Formula & System & Method & Remark & Harmonic frequency ω [1/cm] \\
\hline
α-cristobalite SiO2(101) with 4.9 single silanols per nm² & band of the torsion of OH2 bonded to La (mixed with the torsion of OH bonded to Si; one mode per cell) at the reacting site before the step La-O-H* + HfCl4 → La-O-HfCl3* + HCl (earlier: LaCp3 binds at O-H and loses Cp as CpH, then H2O replaces the grafted group's Cp with OH, releasing CpH (twice)), 1.6 nm² cell & PBEsol & such values missed their lab check in r2SCAN+rVV10; other bonds also changed, which the equation doesn't show; less sure, as it couples to atoms that were held & 481 \\